Computed values

Compound & Space group & System & Functional & Remark & Result \\
\hline
InGa₃SbAs₃ & Amm2 & - & WC & doubtful: it includes the strain energy of another functional's geometry & energy of mixing from InGa3Sb4 and InGa3As4 in the Amm2 structure 45.57 meV/atom \\
niobium phosphide & I4₁md & Ti atom occupying a Nb lattice site, site fraction 1/18 & PBEsol & - & substitution energy -0.08 eV \\
Mo₂S₃Se & Cm & sheet, 2 ML & LDA & doubtful & ionization energy 5.96 eV \\
ZrTiN₂(110) surface & P4/mmm & thickness t = 6.7 Å & PBE & - & density of states within about 0.2 eV of the Fermi level 0.441 states/eV per atom \\